formula, symmetry, method, result
RaFe2Se4, I4/m, r²SCAN + SOC, magnetic anisotropy constant K -0.24 MJ/m³
thallium chromium sulfide TlCrS2, R3m, r²SCAN + SOC, magnetic anisotropy constant K 0.040 MJ/m³; magnetocrystalline energy 0.021 meV per magnetic atom
ordered Zr0.5Ti0.5Fe, P4/mmm, r²SCAN + SOC, magnetic anisotropy constant K 0.41 MJ/m³; magnetocrystalline energy 0.078 meV per magnetic atom; μ₀H_a 3.7 T; magnetic hardness parameter √(K/(μ₀M_s²)) 2.54; theoretical maximum energy product 16 kJ/m³
intermetallic MnNi2Ga2, P-3m1, r²SCAN + SOC, magnetic anisotropy constant K 0.42 MJ/m³; magnetocrystalline energy 0.18 meV per magnetic atom; μ₀H_a 1.6 T; magnetic hardness parameter √(K/(μ₀M_s²)) 1.07; theoretical maximum energy product 93 kJ/m³
intermetallic NiPd8Ag2, C2/m, r²SCAN + SOC, magnetic anisotropy constant K 0.59 MJ/m³; magnetocrystalline energy 0.61 meV per magnetic atom; μ₀H_a 6.5 T; magnetic hardness parameter √(K/(μ₀M_s²)) 3.78; theoretical maximum energy product 10 kJ/m³
intermetallic Y2Ru3Zn, R-3m, r²SCAN + SOC, magnetic anisotropy constant K 0.86 MJ/m³; magnetocrystalline energy 0.19 meV per magnetic atom
intermetallic Fe2Ni2Pd2Pt, C2/m, r²SCAN + SOC, magnetic anisotropy constant K 0.37 MJ/m³; magnetocrystalline energy 0.054 meV per magnetic atom; μ₀H_a 0.82 T; magnetic hardness parameter √(K/(μ₀M_s²)) 0.60; theoretical maximum energy product 259 kJ/m³
intermetallic Ni2RuIr2, Immm, r²SCAN + SOC, magnetic anisotropy constant K 2.53 MJ/m³; μ₀H_a 29 T
Co2GePt2Si, P4mm, r²SCAN + SOC, magnetic anisotropy constant K 0.41 MJ/m³; magnetocrystalline energy 0.10 meV per magnetic atom; μ₀H_a 3.9 T; magnetic hardness parameter √(K/(μ₀M_s²)) 2.74; theoretical maximum energy product 14 kJ/m³
lanthanum cobalt boride La3Co7B2, C2/m, r²SCAN + SOC, magnetic anisotropy constant K 0.11 MJ/m³; magnetocrystalline energy 0.016 meV per magnetic atom; μ₀H_a 1.1 T; magnetic hardness parameter √(K/(μ₀M_s²)) 1.56; theoretical maximum energy product 11 kJ/m³
intermetallic MnPt6In, Fm-3m, r²SCAN + SOC, magnetic anisotropy constant K 1.02 MJ/m³; magnetocrystalline energy 0.80 meV per magnetic atom
intermetallic MoFe14Al, Cmmm, r²SCAN + SOC, magnetic anisotropy constant K 0.37 MJ/m³; magnetocrystalline energy 0.032 meV per magnetic atom; μ₀H_a 0.44 T; magnetic hardness parameter √(K/(μ₀M_s²)) 0.33; theoretical maximum energy product 582 kJ/m³
sodium manganese rhodium selenide Na2MnRh2Se6, C2/m, r²SCAN + SOC, magnetic anisotropy constant K 0.021 MJ/m³; magnetocrystalline energy 0.032 meV per magnetic atom
intermetallic RhPd3Pt2, P4/mmm, r²SCAN + SOC, magnetic anisotropy constant K 3.82 MJ/m³; magnetocrystalline energy 2.1 meV per magnetic atom; μ₀H_a 24 T; magnetic hardness parameter √(K/(μ₀M_s²)) 5.57; theoretical maximum energy product 31 kJ/m³
V3RhAu, I4mm, r²SCAN + SOC, magnetic anisotropy constant K 0.21 MJ/m³; magnetocrystalline energy 0.094 meV per magnetic atom
titanium manganese aluminum carbide TiMn2AlC2, P6_3/mmc, r²SCAN + SOC, magnetic anisotropy constant K -0.89 MJ/m³; magnetocrystalline energy -0.18 meV per magnetic atom
scandium vanadium oxide ScV2O4, I4_1/amd, r²SCAN + SOC, magnetic anisotropy constant K -0.44 MJ/m³; magnetocrystalline energy -0.11 meV per magnetic atom
iron nickel phosphide Fe3NiP2, Pmc2_1, r²SCAN + SOC, magnetic anisotropy constant K 0.28 MJ/m³; magnetocrystalline energy 0.038 meV per magnetic atom
intermetallic Fe5Al3, Cmmm, r²SCAN + SOC, magnetic anisotropy constant K 0.12 MJ/m³; magnetocrystalline energy 0.015 meV per magnetic atom
MnRhIrPt, Pmmm, r²SCAN + SOC, magnetic anisotropy constant K 0.28 MJ/m³; magnetocrystalline energy 0.099 meV per magnetic atom
nickel aluminum antimonide Ni14AlSb, P4/mmm, r²SCAN + SOC, magnetic anisotropy constant K 0.14 MJ/m³; magnetocrystalline energy 0.013 meV per magnetic atom
Ti4TaPd3, Pmmm, r²SCAN + SOC, magnetic anisotropy constant K 0.018 MJ/m³; magnetocrystalline energy 0.0072 meV per magnetic atom
intermetallic V8Mn, I4/mmm, r²SCAN + SOC, magnetic anisotropy constant K 0.0066 MJ/m³; magnetocrystalline energy 0.0048 meV per magnetic atom; spin magnetisation 0.15 T
titanium vanadium chloride TiVCl6, P-31m, r²SCAN + SOC, magnetic anisotropy constant K 0.027 MJ/m³
intermetallic Fe5Sn, C2/m, r²SCAN + SOC, magnetic anisotropy constant K 0.55 MJ/m³; magnetocrystalline energy 0.054 meV per magnetic atom; μ₀H_a 0.72 T; magnetic hardness parameter √(K/(μ₀M_s²)) 0.43; theoretical maximum energy product 689 kJ/m³
copper technetium chloride CuTcCl6, C2/m, r²SCAN + SOC, magnetic anisotropy constant K 0.44 MJ/m³
TaFeRhGa, F-43m, r²SCAN + SOC, magnetic anisotropy constant K -0.49 MJ/m³; magnetocrystalline energy -0.17 meV per magnetic atom
MgV2Ir3, P4/mmm, r²SCAN + SOC, magnetic anisotropy constant K 1.55 MJ/m³; magnetocrystalline energy 0.41 meV per magnetic atom
strontium manganese phosphide SrMn4P2, Cmmm, r²SCAN + SOC, magnetic anisotropy constant K 0.35 MJ/m³; magnetocrystalline energy 0.066 meV per magnetic atom
Sc2CoZn3, R-3m, r²SCAN + SOC, magnetic anisotropy constant K -0.099 MJ/m³; magnetocrystalline energy -0.059 meV per magnetic atom
intermetallic TaMn2Pt9, P4/mmm, r²SCAN + SOC, magnetic anisotropy constant K -2.51 MJ/m³; magnetocrystalline energy -1.4 meV per magnetic atom
CNS2V4, P-3m1, r²SCAN + SOC, magnetic anisotropy constant K 0.045 MJ/m³; magnetocrystalline energy 0.013 meV per magnetic atom